PBEsol predicts that a Bi monomer on bare AlN(10-10) (before reaction with the surface) (remark: the same calculation in r2SCAN+rVV10 missed its lab check) has a binding energy against the free atom (positive if bound) of 2.20 eV.
HSE06+D3(BJ)//r²SCAN+rVV10 gives a single Ir adatom on Si(100)-(2×1), with one NH2 and one H on each dimer, and every NH2 on the same side of the row (including reactive configurations with the surface) (remark: the same calculation in r2SCAN+rVV10 missed its lab check; an atom lies within the surface; it reacts with the surface, and a lower structure may well be missing) a binding energy against the free atom (positive if bound) of 5.70 eV.
RPBE predicts that a Sn monomer on the bare TiN(111) surface with Ti termination (before reaction with the surface) (remark: the same calculation in r2SCAN+rVV10 missed its lab check; the program warned about an electronic state; the slab's magnetism may be an artefact) has a binding energy against the free atom (positive if bound) of 3.84 eV.
PBEsol gives Ru on 1L 1T-HfS2 (one adsorbed atom) (before reaction with the surface) (remark: the same calculation in r2SCAN+rVV10 missed its lab check) a binding energy against the free atom (positive if bound) of 5.70 eV.
PBEsol predicts that Rh/β-Mo2N(001) (single adatom, clean surface) (before reaction with the surface) (remark: the same calculation in r2SCAN+rVV10 missed its lab check) has a binding energy against the free atom (positive if bound) of 6.01 eV.
PBEsol gives a single Cu adatom on bare GaAs(110) (unreacted with the surface) (remark: the same calculation in r2SCAN+rVV10 missed its lab check) a binding energy against the free atom (positive if bound) of 2.50 eV.
r²SCAN+rVV10 predicts that a single Ni adatom on α-cristobalite SiO2(101) with 4.9 F per nm² (unreacted with the surface) (remark: this method missed its lab check; an atom lies within the surface) has a binding energy against the free atom (positive if bound) of 0.84 eV.
HSE06+D3(BJ)//r²SCAN+rVV10 predicts that a single Zn adatom on monolayer WSe2 (unreacted with the surface) (remark: the same calculation in r2SCAN+rVV10 missed its lab check) has a binding energy against the free atom (positive if bound) of 0.43 eV.
r²SCAN+rVV10 gives a single Rh adatom on hydroxylated α-Al2O3(0001), with 15.3 bridging OH per nm² (before reaction with the surface) (remark: this method missed its lab check) a binding energy against the free atom (positive if bound) of 1.11 eV.
r²SCAN+rVV10 predicts that a single Sb atom adsorbed on graphene (before reaction with the surface) (remark: this method missed its lab check) has a binding energy against the free atom (positive if bound) of 0.17 eV.
rev-vdW-DF2 predicts that a single Ni adatom on a MoSe2 monolayer (before reaction with the surface) (remark: the same calculation in r2SCAN+rVV10 missed its lab check; the program warned about an electronic state) has a binding energy against the free atom (positive if bound) of 3.01 eV.
RPBE predicts that a single W adatom on bare θ-TaN(0001), ending in Ta (unreacted with the surface) (remark: the same calculation in r2SCAN+rVV10 missed its lab check) has a binding energy against the free atom (positive if bound) of 5.99 eV.
r²SCAN+rVV10 predicts that an isolated Bi adatom on clean m-HfO2(-111) (before reaction with the surface) (remark: this method missed its lab check) has a binding energy against the free atom (positive if bound) of 0.96 eV.
rev-vdW-DF2 predicts that a single Co adatom on monolayer h-BN (before reaction with the surface) (remark: the same calculation in r2SCAN+rVV10 missed its lab check) has a binding energy against the free atom (positive if bound) of 0.56 eV.
RPBE gives a single Ag adatom on Co(0001) (unreacted with the surface) (remark: the same calculation in r2SCAN+rVV10 missed its lab check) a binding energy against the free atom (positive if bound) of 1.95 eV.
r²SCAN+rVV10 gives Rh on 1L 1T-PtSe2 (one adsorbed atom) (before reaction with the surface) (remark: this method missed its lab check) a binding energy against the free atom (positive if bound) of 2.94 eV.
RPBE gives a single Co atom adsorbed on Ti(0001) (before reaction with the surface) (remark: the same calculation in r2SCAN+rVV10 missed its lab check; the slab's magnetism may be an artefact) a binding energy against the free atom (positive if bound) of 4.33 eV.
r²SCAN+rVV10 gives a single Ir adatom on Si0.5Ge0.5(100)-(2×1), with one H on each dimer atom (including reactive configurations with the surface) (remark: this method missed its lab check; it reacts with the surface, and a lower structure may well be missing) a binding energy against the free atom (positive if bound) of 5.58 eV.
RPBE predicts that a single Ti adatom on bare NiSi(010), in the setting Pnma, whose b is the shortest axis (including any reaction with the surface) (remark: the same calculation in r2SCAN+rVV10 missed its lab check; may include a change of the surface itself; it reacts with the surface, and a lower structure may well be missing; the thin slab distorts; the surface is metastable, as it has a lower form) has a binding energy against the free atom (positive if bound) of 5.32 eV.
HSE06+D3(BJ)//r²SCAN+rVV10 predicts that Co on 1L 1T-SnS2 (one adsorbed atom) (including reactive configurations with the surface) (remark: the same calculation in r2SCAN+rVV10 missed its lab check; it reacts with the surface, and a lower structure may well be missing) has a binding energy against the free atom (positive if bound) of 3.00 eV.
rev-vdW-DF2 predicts that a W monomer on bare MgO(100) (before reaction with the surface) (remark: the same calculation in r2SCAN+rVV10 missed its lab check) has a binding energy against the free atom (positive if bound) of 1.67 eV.
r²SCAN+rVV10 gives a Ta monomer on the bare WC(0001) surface with W termination (before reaction with the surface) (remark: this method missed its lab check) a binding energy against the free atom (positive if bound) of 6.66 eV.
r²SCAN+rVV10 gives a single Al adatom on Pt(111) (unreacted with the surface) (remark: this method missed its lab check; the program warned about an electronic state) a binding energy against the free atom (positive if bound) of 5.28 eV.
HSE06+D3(BJ)//r²SCAN+rVV10 gives a single Cu adatom on a free monolayer of MoS2, with one top S in 16 missing (unreacted with the surface) (remark: the same calculation in r2SCAN+rVV10 missed its lab check) a binding energy against the free atom (positive if bound) of 3.29 eV.
PBEsol predicts that a single Co adatom on bare GaN(10-10) (unreacted with the surface) (remark: the same calculation in r2SCAN+rVV10 missed its lab check) has a binding energy against the free atom (positive if bound) of 2.83 eV.
PBEsol predicts that a single Al adatom on Ag(111) (unreacted with the surface) (remark: the same calculation in r2SCAN+rVV10 missed its lab check) has a binding energy against the free atom (positive if bound) of 2.90 eV.
PBEsol gives a single Ti adatom on bare RuO2(110) (including any reaction with the surface) (remark: the same calculation in r2SCAN+rVV10 missed its lab check; it reacts with the surface, and a lower structure may well be missing; the slab's magnetism may be an artefact) a binding energy against the free atom (positive if bound) of 8.32 eV.
RPBE predicts that a single Rh adatom on bare CoSi2(111), ending in a Si-Co-Si trilayer (including any reaction with the surface) (remark: the same calculation in r2SCAN+rVV10 missed its lab check; it reacts with the surface, and a lower structure may well be missing) has a binding energy against the free atom (positive if bound) of 5.85 eV.
r²SCAN+rVV10 predicts that a single Rh adatom on Ru(0001), with a quarter layer of O in hcp hollows (2×2) (before reaction with the surface) (remark: this method missed its lab check; the program warned about an electronic state; the slab's magnetism may be an artefact) has a binding energy against the free atom (positive if bound) of 4.06 eV.
RPBE predicts that a single Au atom adsorbed on Cu(111) (before reaction with the surface) (remark: the same calculation in r2SCAN+rVV10 missed its lab check) has a binding energy against the free atom (positive if bound) of 2.45 eV.
r²SCAN+rVV10 gives a single Cu atom adsorbed on Ta(110) (before reaction with the surface) (remark: this method missed its lab check) a binding energy against the free atom (positive if bound) of 4.09 eV.
HSE06+D3(BJ)//r²SCAN+rVV10 gives a single Mo adatom on bare InP(110) (including any reaction with the surface) (remark: the same calculation in r2SCAN+rVV10 missed its lab check; it reacts with the surface, and a lower structure may well be missing) a binding energy against the free atom (positive if bound) of 3.52 eV.